Calculated properties

Mg4P3Rb [#166]; MACE-MPA-0 (machine-learned potential); atomic volume 24 Å3/atom
Pd5SeY [#123], +3% uniaxial strain parallel to [001]; HSE06; theoretical energy gap 0.0 eV
AlB4Mn2Ta [#47]; PBEsol; theoretical energy gap 0.0 eV
B20 CoSi [P213], -1% uniaxial strain along [111]; r2SCAN; strain energy E_s 1.199 meV per atom; uniaxial stress (tension positive) -3.540 GPa
CoRhRu [#25]; PET-OMat-S (machine-learned potential); G_Hill 127.4 GPa; aggregate Young's modulus Y (VRH) 312.1 GPa; Poisson's ratio (Hill) 0.225; longitudinal wave velocity of the polycrystalline aggregate 5.659 km s⁻¹; aggregate shear-wave velocity V_S 3.370 km s⁻¹; Debye temperature Θ_D from the average sound velocity 472.7 K
AlCTi2 MAX phase, -1% uniaxial strain parallel to [1-100]; r2SCAN; atomic volume 14 Å3/atom
YTiTaO6 [P-31c]; rSCAN (remark: doubtful); average electron effective mass 2.12 m₀
Ge4Se5Sn [#12], +1% uniaxial strain parallel to [100]; MACE-MPA-0 (machine-learned potential); strain energy E_s 0.322 meV per atom; uniaxial stress (tension positive) 0.444 GPa
CSe [#62]; PBEsol+D3(BJ) (remark: doubtful: it relaxed to a cell whose proportions differ from the given one's by over 8%); harmonic mean of the directional hole effective masses 0.792 m₀
AlAu6Ba2Tl5 [#6]; PBEsol; electronic density of states near the Fermi level (within about 0.4 eV) 0.386 states/eV per atom
La3N6Ni2 [#139], in the La3Ni2O6 lattice; LDA; electronic density of states near the Fermi level (within about 0.4 eV) 1.019 states/eV per atom
AlO4W [#65], biaxially strained by -0.75% in the (001) plane; MACE-MPA-0 (machine-learned potential) (remark: doubtful: it relaxed to a cell whose proportions differ from the given one's by over 8%); strain energy E_s 1.335 meV per atom; mean biaxial stress (tension positive) -2.701 GPa
La4SbSnTe2 [#10], in the La4SnAsTe2 lattice; r2SCAN; bulk modulus K 63 GPa
La3MnSb5 [P63/mcm], on the lattice of La3TiSb5; r2SCAN; spin polarization around the Fermi energy 29.48 %; max. atomic spin moment m_s 3.791 μ_B
C4H11NO2 [#14], under 4.5 GPa pressure; r²SCAN+D4; average electron effective mass 1.18 m₀
AuS4Sn2Y [#10]; vdW-DF-C09; theoretical energy gap 0.0 eV